Computed values

## Rh5GaS8 (space group F222), N substituting for S (next to 1 Ga and 3 Rh), 1 in 16
PET-OMAD-S (machine-learned potential) results
remark: doubtful
energy of substitution: 2.3 eV

## Hf4InSn (space group #124), (101)-oriented surface, 8.6 Å thin film
HSE06 results
density of states N(E) averaged over approximately EF ± 0.2 eV: 0.542 states/eV per atom

## Hf2TiN (space group Immm), (010) surface, 6.1 Å film
r²SCAN results
density of states N(E) averaged over approximately EF ± 0.2 eV: 0.697 states/eV per atom

## V2CuPtPd12 (space group #139)
r2SCAN+SOC results
remark: doubtful: it includes the strain energy of another functional's geometry
formation energy from the elements: -0.2 eV atom⁻¹